Simulation summary

We ran PBE+D3(BJ) on BaZrO2I2 [P4mm] and found that its lowest optical phonon at the zone centre (negative if imaginary) is -48.10 cm⁻¹.
When rhombohedral germanium telluride (+3% (0001) biaxial strain) is calculated with PBE, the lowest optical phonon at the zone centre (negative if imaginary) is 49.13 cm⁻¹.
We ran PET-MAD-S 1.6 (machine-learned potential) on SrHgAsBr [Pmm2] and found that its lowest optical phonon at the zone centre (negative if imaginary) is 37.59 cm⁻¹.
When Zr4GeO10 [Immm] is calculated with rigid-ion Morse (force field), the lowest optical phonon at the zone centre (negative if imaginary) is -147.7 cm⁻¹.
We ran PBEsol on perovskite-type RbNbO3 [Amm2] and found that its lowest optical phonon at the zone centre (negative if imaginary) is 30.87 cm⁻¹.
When wurtzite CdSe [P63mc] (-0.75% biaxial strain in the (0001) plane) is calculated with SevenNet-0+D3(BJ) (machine-learned potential), the lowest optical phonon at the zone centre (negative if imaginary) is 31.50 cm⁻¹.
We ran PBEsol on B3AlN2P2 [P3m1] and found that its lowest optical phonon at the zone centre (negative if imaginary) is 131.6 cm⁻¹.
When Al7P6As [Cm] is calculated with GFN1-xTB (tight binding), the lowest optical phonon at the zone centre (negative if imaginary) is 72.85 cm⁻¹.